clean TiN(100), reaction Mo(cht)(CO)3 → Mo(cht)(CO)2* + CO* (Mo(cht)(CO)3 = tricarbonyl(cycloheptatriene)molybdenum) at a full inhibitor layer of aniline (bound by aniline → C6H6N* + ½ H2; 4.5 per nm²), 1.78 nm² cell, gas at 10 Pa; transition-state theory on r2SCAN+rVV10 (remark: not checked against measurements; from a constrained structure, not a true saddle; the inhibitors move aside, over an unknown barrier; with estimated vibrations); log10 of the attempt frequency for reaction from the adsorbed state in s⁻¹ at 250 °C: 10.8; log10 of the rate constant from the adsorbed state in s⁻¹ at 250 °C: -34.6
a-HfO2 slab with 6.7 surface OH per nm², reaction [C2H4S2]H* + Hf(NMe2)4 → [C2H4S2]Hf(NMe2)3* + HNMe2 (Hf(NMe2)4 = tetrakis(dimethylamido)hafnium) at a full inhibitor layer of 1,2-ethanedithiol (bound by ethanedithiol + OH* → C2H5S2* + H2O; 3.3 per nm²), 1.19 nm² cell; HSE06-D3(BJ)//r2SCAN+rVV10 (remark: not checked against measurements; one patch of a glass that a learned potential made); apparent activation energy relative to the separated reactants: -0.59 eV; surface reaction barrier starting from the adsorbed state: 0.32 eV; reaction energy from the separated reactants to the adsorbed products: -1.78 eV; ΔE, separated reactants → separated products: -1.03 eV